Calculated properties

LDA predicts that a vanadium dopant on a zirconium site in ZrNi₂Si₂ in No. 139 (1 out of 5) has a density of states within about 0.4 eV of the Fermi level of 0.649 states/eV per atom, a net spin moment of the cell of 0.000 μB and a largest spin moment on one atom of 0.000 μB.

r2SCAN predicts that a ruthenium dopant on an iron site in FeMnAl₂ in No. 123 (1 out of 8) (remark: doubtful: the cells may be in different spin or electronic states, so their differences needn't come from the stated change) has a density of states within about 0.4 eV of the Fermi level of 0.523 states/eV per atom, a spin polarisation near the Fermi level of -42.20 %, a net spin moment of the cell of 26.38 μB and a largest spin moment on one atom of 3.439 μB.

r²SCAN+SOC gives a gold dopant on an indium site in D022 Pd₃In (1 out of 8) a density of states within about 0.4 eV of the Fermi level of 0.641 states/eV per atom.

PBEsol gives a neutral oxygen-site vacancy in Y₆In₂NO in No. 225 (40-atom simulation cell) a density of states within about 0.4 eV of the Fermi level of 0.525 states/eV per atom.